First-principles data

reduced-density amorphous InGaZnO4 (ρ = 5.24 g cm⁻³), In atom (bonded to 6 O; 3.82 Å from the defect) at an O vacancy (charge 0; the missing O was bonded to 2 In and 1 Zn; nearest metals In at 1.6 Å, In at 1.7 Å, Zn at 2.2 Å, Ga at 3.2 Å and Zn at 3.3 Å) by DFT-r2SCAN (remark: not checked against measurements; a learned potential made the glass; with the core hole its sign may differ) -> In 1s binding energy shift without final-state effects, relative to the In average in the defect-free film 0.01 eV, In 1s binding energy shift without final-state effects, relative to the same atom in the absence of the defect 0.15 eV